First-principles data

When AuCN [P6mm] is calculated with rVV10, the wavenumber of the lowest-lying optical phonon at the Brillouin zone centre (negative if imaginary) is 222.3 cm-1.
We ran r2SCAN on InAl₂NP₂ [I4̄m2] (sheared by +0.75% between the [100] and [001] axes) and found that its mean nearest-neighbour (NN) spacing is 2.204 Å, its distance from indium to the closest atom in its first coordination shell is 2.477 Å and its longest In–neighbour distance in the first coordination sphere is 2.481 Å.
When Ba₄SeS₂Te [Pmmm] (uniaxial strain ε = +1% along [001]) is calculated with r2SCAN, the cell parameter a is 4.674 Å, the unit cell dimension b is 6.669 Å, the cell parameter along the c axis is 9.513 Å, the D_calc is 4.591 g/cm³, the mean nearest-neighbour (NN) spacing is 3.292 Å and the distance from sulfur to the closest atom in its first coordination shell is 3.306 Å.
We ran r2SCAN on MgCd₂Sb₂ [P3̄m1] (at the lattice parameters of MgCd₂As₂) and found that its average DOS within approximately ±0.2 eV of the Fermi level is 0.132 states/eV per atom.
We ran r2SCAN on TaCuAl₂ [P4/mmm] and found that its bulk modulus B0 is 156 GPa.
We ran BEEF-vdW on NbFeCoSi [F-43m] and found that its bulk modulus B0 is 217 GPa.
We ran PBEsol on PdNiCu₄ [P4/mmm] and found that its ΔEf is -0.02 eV per atom.
When CoMo [Pm3̄m] is calculated with LDA (remark: not the ground state), the average DOS within approximately ±0.2 eV of the Fermi level is 2.047 states/eV per atom, the spin polarisation near the Fermi level is -35.94 % and the largest local spin magnetic moment μ_spin is 1.195 Bohr magnetons.